[r2SCAN+U] A-site-ordered perovskite CaCu3Fe4O12 (Im-3): total magnetic moment per atom = 0.00 Bohr magnetons per atom